Calculated properties

We ran r²SCAN+rVV10 on the reaction Ge-S + H2 → Ge-H + H-S of one molecule with one Ge-S bond in amorphous phase of GeS2 (with the molecule sitting beside a single 2.14 Å bond picked because its product lies low, unreacted, with 3 S on the attacked Ge and 2 Ge on the leaving S at 104° to the bond) (remark: a learned potential made the glass) and found that its distance from the attacked Ge to the leaving S is 2.14 Å, its distance from the attacked Ge to the molecule's attacking H is 5.54 Å, its distance from the molecule's attacking H to the transferred H is 0.75 Å and its distance from the leaving S to the transferred H is 5.79 Å.